Calculated properties

compound, space group, case, theory, remark, result
Sr3AlSb3, Cmce, self-trapped electron polaron, r²SCAN+rVV10, no self-trapped carrier was found, stabilisation energy of the self-trapped state 0.00 eV
Zr5Al3C, P63/mcm, "(10-11) surface, ending in half a plane of ZrAl over ZrAl and ZrAl and, on the other side, ending in half a plane of ZrAl over Zr", r2SCAN, -, average surface energy 1.98 J m-2; azimuthally averaged mean surface stress (tensile > 0) 1.0 N/m
YBiO3, R3c, "Bi-site vacancy, optimal growth conditions for forming the defect", r²SCAN with HSE06 band edges, -, "defect formation energy ΔHD,q (q = -3, EF = EV) 6.71 eV"
(100) Ti3NiAl2O surface, Fd-3m, "outermost layer a half layer of Ti, subsurface Ti", r2SCAN, -, E_vac − EF 3.50 eV
(0001) CeMgPt surface, P-62m, "outermost layer Ce3Pt, subsurface Mg3Pt2 and, on the other side, outermost layer Mg3Pt2, subsurface Ce3Pt", r2SCAN, -, average surface energy 1.12 J m-2; azimuthally averaged mean surface stress (tensile > 0) 1.1 N/m
Sr2AlMoO6, I4/mmm, "(110) surface, ending in half a plane of Sr2O2 over AlMoO4 and Sr2O2, from the bulk band edges", HSE06, -, electron affinity χ 1.26 eV
(21-34) La3YO6 surface, R-3, "outermost layer LaO, subsurface LaO and La2Y2O8", r2SCAN, -, occupied surface-state energy referenced to the valence band top 0.47 eV; empty surface state depth below EC 0.91 eV; isotropic part of the surface stress tensor (positive for tension) 0.2 N/m
distrontium stannate, Cmce, Sn-site Sb, r²SCAN with HSE06 band edges, further charges may be stable, unpaired-electron count n_unp at a net charge of +1 0.00; unpaired-electron count n_unp at a net charge of 0 1
(10-11) ZnMoN2 surface, P63mc, "outermost layer N, subsurface Mo", r2SCAN, -, E_vac − EF 4.02 eV
Ca2Fe2O5, Pnma, "neutral Fe vacancy, site 4a at 0 0 0, Fe-rich", r²SCAN+U, -, formation energy 5.66 eV
AgNiSbS3, P212121, Ni antisite on the Sb site, r²SCAN with HSE06 band edges, -, full width at half maximum of the emission band at 300 K for hole capture at charge -1 0.21 eV
Ru0.133Al0.867P, F-43m, random-alloy phase, r2SCAN, -, enthalpy of formation -0.60 eV atom⁻¹